gas-phase electron-impact dissociative ionization RuH2F2 + e⁻ → F⁺ + RuH2F + 2e⁻
functional: PBE0-D3(BJ)//ωB97X-D3(BJ)
remark: not checked against measurements; a species has a lower, rearranged form
thermochemical onset at 0 K: 22.24 eV

gas-phase dissociative ionization e⁻ + GaH(OiPr) → GaH + OiPr⁺ (rearranged) + 2 e⁻
functional: r2SCAN-D4//ωB97X-D3(BJ)
remark: not checked against measurements
thermochemical onset at 0 K: 8.17 eV